rev-vdW-DF2 gives solid C6H18Ge2S (SMILES [CH3][Ge]([CH3])([CH3])[S][Ge]([CH3])([CH3])[CH3]) (hypothetical C2/c molecular crystal with 2 formula units in the primitive cell, packing taken from the Si analog) (remark: this method missed its lab check on differences between like compounds; probably too high, as the crystal has no thermal expansion or disorder) a sublimation entropy at 298 K and 1 bar of 206 J/(mol K).
B2GP-PLYP-D3(BJ)//ωB97X-D3(BJ) predicts that the electron-induced heterolytic cleavage MoO$_{2}$HCl → MoO$_{2}$H⁺ + Cl⁻ with isomerization of the cation in the gas phase (remark: not checked against measurements) has a thermochemical threshold energy at 0 K of 9.31 eV.
B2GP-PLYP-D3(BJ)//ωB97X-D3(BJ) predicts that the gas-phase dissociation SnMe3(O2CH) → SnMe2(O2CH) + CH3 (remark: not checked against measurements) has a bond dissociation energy at 0 K of 2.93 eV.
RPBE//rev-vdW-DF2 gives *MoH$_{2}$ + *H → *MoH + *H$_{2}$ on MoSi$_{2}$(10$\bar{1}$1) (hexagonal, Si-terminated) (remark: the surface itself rearranges; an adsorbed atom has sunk below the surface; the saddle is only one stage's, and another may be higher; DFT didn't follow the whole path) an activation barrier from the separately adsorbed reactants of 0.69 eV.
rev-vdW-DF2 with HSE06 band edges gives the point defect Cd$_{\mathrm{C}}$ in 3C-silicon carbide (atoms exchanged with reservoirs of the pure elements) (remark: a lower state may be missing; not converged with the cell's size; not checked against measurements) a formation energy with Fermi level in mid gap of 8.18 eV and a most stable charge with Fermi level in mid gap of 2 e.
RPBE//r2SCAN+rVV10 gives the reaction SiHCl3(g) → SiCl3* + H* (dissociative adsorption) at two top atoms that surface each other across a trough (bare Si and bare Si) on otherwise H-covered Si(110) (1.25 nm² cell) (remark: r2SCAN+rVV10 missed its lab check on barriers) an activation barrier (from the adsorbed state) of 0.37 eV, a transition-state energy (relative to the separated reactants) of 0.65 eV, a reverse barrier of 2.16 eV and an overall barrier (largest rise from any state to a later one) of 0.65 eV.
harmonic transition-state theory on RPBE//rev-vdW-DF2 gives the reaction AlH3F* → AlH2F* + H* on Al-terminated Al3Ta(110) (remark: only an estimate, as no saddle converged) a log10 of the forward rate constant in s⁻¹ (200 °C) of 13.0, a log10 of the forward rate constant in s⁻¹ (300 °C) of 13.1, a log10 of the forward rate constant in s⁻¹ (400 °C) of 13.1 and a log10 of the backward rate constant in s⁻¹ (300 °C, per site at unit coverages) of 12.9.
HSE06 gives F on O's site in amorphous InGaZnO4 (mean over 4 sites with 3 In + 1 Zn around the replaced O) (remark: a learned potential made the glass; not checked against measurements; some sites trap no further electrons; some of its traps are shallow in r2SCAN, and may ionise in a larger cell) a transition level below conduction band (+1/-1) of -0.70 eV.
CCSD(T)//ωB97X-D3(BJ) predicts that gas-phase CF$_{3}$CH$_{2}$OH fragmentation yielding CF$_{3}$CH$_{2}$ and OH (parent molecule: 2,2,2-trifluoroethanol) (remark: not checked against measurements) has a bond dissociation energy at 0 K of 4.02 eV.
rev-vdW-DF2 gives the reaction NH* + O* → OH* + N* on Al-terminated RuAl(100) (remark: not checked against measurements) a reaction energy (each species adsorbed separately) of 0.21 eV.
r2SCAN+rVV10 gives (001)-oriented polar orthorhombic Hf$_{0.5}$Zr$_{0.5}$O$_{2}$ (space group Pca2_1) between short-circuited titanium-terminated TiN(111) electrodes (8 cation planes thick, ordered alloy, rock-salt TiN strained to fit the film, abrupt single-domain model, polarization counted from cubic fluorite, with 1 O removed for each outermost cation at its top interface, polarized toward the top interface, at the interface that the polarization points away from) (remark: not checked against measurements) an areal density of contacts from the film's Hf to the electrode's Ti of 12.6 per nm², a shortest length of contacts from the film's Hf to the electrode's Ti of 2.92 Å and a mean length of contacts from the film's Hf to the electrode's Ti of 3.39 Å.
r2SCAN+rVV10 predicts that a Cl atom (bonded to 3 Cu of the surface; one of 3 alike) of the adsorbed product of the step MoCl3* → MoCl2* + Cl* (earlier: MoCl5 dissociates at its bond to Cl, then the fragment gives Cl to the face) on bare Cu(111) (coverage 1.14 per nm²) (remark: the product may have lower forms) has a shortest bond length Cl-Cu (to the surface) of 2.32 Å, a longest bond length Cl-Cu (to the surface) of 2.37 Å and a height above the adsorbate-free surface's top heavy atom of 1.8 Å.
LAK on r2SCAN geometries predicts that an O atom (bonded to 4 In at 2.14 to 2.31 Å) in In-Ga-Zn oxide (amorphous, 3:1:1 metal atomic ratio) (quenched sample no. 2, free of defects) (remark: such values missed their lab check; a learned potential made the glass) has a quadrupole coupling C_Q of ¹⁷O of 1.51 MHz.
B3LYP-D4/C-PCM gives the third intermediate in the aqueous cleavage of the Ge-O bond of GeF3-OGe(OH)3 (a cluster model of GeO2) by HCl (3 further explicit waters, etchant at 1 mol/L, its parts already together, associative path; at this point: adduct) a Ge-O distance (bond to the leaving group) of 1.975 Å, a Ge-Cl distance (new bond) of 2.242 Å and an angle between the new bond and the bond to the leaving group of 92 degrees.
HSE06-D3(BJ)//r2SCAN+rVV10 predicts that the reaction Cl* + H* → HCl(g) (recombinative desorption) at neighbouring atoms of two dimers in one row (Ge-Cl and Si-H) on otherwise clean Ge(001)-(2×1) surface (surface supercell of 2.56 nm²) (remark: not checked against measurements) has a reaction energy (to the separated products) of 2.06 eV.
DD-RSH-CAM gives the point defect Cr$_{\mathrm{Mg}}$ in magnesium oxide (remark: this method missed its lab check on levels) an emission width at 300 K (hole capture at charge 0) of 0.90 eV.
r2SCAN+rVV10 predicts that a 2-atom Ru cluster on bare NiAl(110) (lowest form found, unreacted with the surface) (remark: this method missed its lab check) has a binding energy per atom against isolated adatoms (positive if bound) of 0.14 eV, an energy to detach one atom as an isolated adatom of 0.28 eV, an energy per atom relative to the bulk metal of 1.99 eV and a binding energy per atom against free atoms (positive if bound) of 4.68 eV.
r²SCAN gives a near-interface Ge dangling-bond defect backed by one Ge and two Si at SiO$_{2}$ on relaxed Si$_{0.5}$Ge$_{0.5}$(001) (0.9 Å into the Si0.5Ge0.5 from interface 1, Fermi level at the VBM of Si0.5Ge0.5, against H2 molecules) (remark: one site in one model; not checked against measurements) a formation energy from the H-passivated site (charge 0) of 0.97 eV and a formation energy from the H-passivated site (charge -1) of 1.06 eV.
transition-state theory on ωB97M-V//r2SCAN+rVV10 gives the reaction O-H* + HfCl4 → O-HfCl3* + HCl at a full inhibitor layer of trimethoxy(propyl)silane (bound by Si(nPr)(OMe)3 + H* → SiC5H13O2* + CH4O; 1.6 per nm²) on amorphous Ta$_{2}$O$_{5}$ surface with an OH density of 4.7 nm⁻² (surface cell area 1.27 nm², p = 10 Pa) (remark: not checked against measurements; one patch of a glass that a learned potential made; the slab has a lower form; with estimated vibrations) a Arrhenius activation energy of the reaction from the adsorbed state (250 °C) of 0.71 eV, a log10 of the rate constant of the reaction from the adsorbed state in s⁻¹ (250 °C) of 6.2, a log10 of the reverse rate constant in s⁻¹ (250 °C) of 8.9, a Arrhenius activation energy of desorption of the gaseous product (250 °C) of 0.31 eV, a log10 of the rate constant of desorption of the gaseous product in s⁻¹ (250 °C) of 12.5 and a log10 of the reaction probability per collision (250 °C) of 0.0.
detailed balance with unit sticking on optB88-vdW//rev-vdW-DF2 predicts that SiHI$_{3}$* on Si-terminated TiSi(210) (cell axes b < c < a) (remark: the same calculation in rev-vdW-DF2 missed its lab check on binding energies; an adsorbate has partly split; some starts fell apart, so it may be short-lived) has a log10 of the desorption rate constant in s⁻¹ (200 °C) of -5.8, a log10 of the desorption rate constant in s⁻¹ (300 °C) of -1.9 and a log10 of the desorption rate constant in s⁻¹ (400 °C) of 0.8.
r2SCAN+rVV10 predicts that HBr-adsorbed anatase TiO$_{2}$(101) (0.9 HBr/nm², initially bare) (cell area 1.16 nm²) (remark: from a provisional projection) has a mean ICOHP of the intact back bonds to O before the modification (surface Ti bonded to 1 Br of the added atoms) of -4.78 eV and a mean ICOHP of the intact back bonds to O after the modification (surface Ti bonded to 1 Br of the added atoms) of -3.98 eV.
HSE06 predicts that vacant O site near the junction of SiO$_{2}$ with the (111) surface of Si (within a-SiO$_{2}$, 1.0 Å beyond interface 2, first shell of 2 Si) (remark: one site in one model; one charge is only metastable; not converged with the cell's size; this method missed its lab check) has a transition level above valence band of amorphous SiO2 (+2/0) of 2.53 eV and a transition level below conduction band of amorphous SiO2 (+2/0) of 4.94 eV.
r²SCAN gives bcc Mo(110) with one adsorbed Ru atom per cell (112 Å² surface cell) a mean Mo-Ru bond length between added atoms and the substrate of 2.59 Å.
GGA-PBEsol gives Sc$_{6}$Pb$_{5}$ [Ibam] (relaxed using the r2SCAN functional, c the shortest axis and b the longest) a product ρλ of resistivity and mean free path (constant mean free path, along a) of 41.4 ×10⁻¹⁶ Ω m², a product ρλ of resistivity and mean free path (constant mean free path, along b) of 41.5 ×10⁻¹⁶ Ω m², a product ρλ of resistivity and mean free path (constant mean free path, along c) of 40.6 ×10⁻¹⁶ Ω m² and a product ρλ of resistivity and mean free path (constant mean free path, from the conductivity's mean over directions) of 41.2 ×10⁻¹⁶ Ω m².
LAK on r2SCAN geometries predicts that 3C-SiC:As (F-43m, [As] = 1.5×10²¹ cm⁻³, 3.12% of C sites) (regularly spaced neutral dopants, constrained to the pristine r2SCAN cell, no SO coupling) (remark: not checked against measurements) has a shift on doping of the lowest level into which the conduction band edge splits of -0.491 eV, a spectral weight of the lowest level into which the conduction band edge splits of 32 %, a shift on doping of the second-lowest level into which the conduction band edge splits of 0.009 eV and a spectral weight of the second-lowest level into which the conduction band edge splits of 66 %.
RPBE on r2SCAN geometries predicts that Mo impurity in Ta$_{4}$N$_{3}$ [I4/mmm] (ordered alloy, rich limits from the elemental phases or the onset of spontaneous vacancy formation, competing phases neglected) (remark: the same calculation in r2SCAN missed its lab check) has an equilibrium activation energy of diffusion by Ta vacancies, from its most stable site (Ta-rich) of 4.37 eV and an equilibrium activation energy of diffusion by Ta vacancies, from its most stable site (N-rich) of 4.28 eV.
transition-state theory on rev-vdW-DF2//r2SCAN+rVV10 gives the reaction O-[C3H9Si]* + AlCl3 → O-AlCl2* + [C3H9Si]Cl at a full inhibitor layer of (dimethylamino)trimethylsilane (bound by SiMe3(NMe2) + H* → SiC3H9* + C2H7N; 2.8 per nm²) on amorphous SiO2 with 4.1 OH per nm² (1.45 nm² cell, gas at 10 Pa) (remark: not checked against measurements; one patch of a glass that a learned potential made; the slab has a lower form; with estimated vibrations) a Arrhenius activation energy of the reaction from the adsorbed state (250 °C) of 1.21 eV, a log10 of the rate constant of the reaction from the adsorbed state in s⁻¹ (250 °C) of 1.0, a log10 of the reverse rate constant in s⁻¹ (250 °C) of 6.3 and a log10 of the reaction probability per collision (250 °C) of -9.9.
LDA predicts that SrTiO$_{3}$ (perovskite, 4 f.u. cell, 1 Ba in place of Sr) ((111) film at 0% biaxial strain, space group Pm, pseudocubic axes a ≤ b ≤ c) (remark: not checked against measurements; for one orientation of the dopants; its symmetry isn't settled) has a lattice constant a of 3.877 Å, a lattice constant b of 3.881 Å, a lattice constant c of 3.881 Å, a volume per formula unit of 58.38 Å³ and a mean bond angle at the anions that join octahedra of 176.7 degrees.
r2SCAN+rVV10 predicts that 1T-PtSe$_{2}$ monolayer, free-standing, with adjacent upper-face and lower-face Se vacancies at minimum separation and one Cr atom (remark: this method missed its lab check; a lower state that displaces an atom of the sheet isn't counted) has a binding energy (at its deepest site, against the free atom, positive if bound) of 3.70 eV, an energy relative to bulk Cr (at its deepest site) of 0.05 eV and an energy relative to an adatom on the pristine sheet (at its deepest site) of -2.02 eV.
unimolecular rate theory on ωB97M(2)//PBE0-D3(BJ) predicts that gaseous SiH2Br2 (10 Pa in 100 Pa of N2) (remark: the same calculation in ωB97M-V missed its lab check on main-group rates) has a log10 of the total one-step unimolecular decomposition rate in s⁻¹ (100 °C) of -25.2, a log10 of the total one-step unimolecular decomposition rate in s⁻¹ (200 °C) of -17.0, a log10 of the total one-step unimolecular decomposition rate in s⁻¹ (300 °C) of -11.8, a log10 of the total one-step unimolecular decomposition rate in s⁻¹ (400 °C) of -8.2 and a temperature at which the total one-step unimolecular decomposition rate reaches 0.01 s⁻¹ of 705 °C.
PBEsol ΔSCF on r2SCAN+rVV10 geometries predicts that an F atom (bonded to C; one of 5 alike) of intact adsorbed hexafluorobutadiene on Ir(111)-(2×2)-O (θ = 1/4, fcc sites) (θ = 0.98 nm⁻²) (remark: its lab check passed, but had no case like this; at best metastable, as a reacted form is lower; a bond of the surface opens) has a core-level F 1s binding energy (from the Fermi level, calibrated to one measured line) of 686.04 eV.
r2SCAN+rVV10 predicts that CH3COOH adsorbed on bare Rh(111) (1.01 intact molecules per nm²) has a net Bader charge on the adsorbate of 0.00 e and a work function change on adsorption of -1.03 eV.